At the r²SCAN+rVV10 level, an F atom (in CF2; bonded to C; one of 2 alike) of reacted CF2 (turned into CClF2 (with Cl from the slab, on Si)) on Si(111) with a full monolayer of Cl, one bound to each top Si atom (surface coverage 0.87 nm⁻²) (remark: other products may be lower) shows a fluorine–carbon bond length of 1.35 Å and a vertical position with respect to the top non-H surface atom prior to adsorption of 0.3 Å.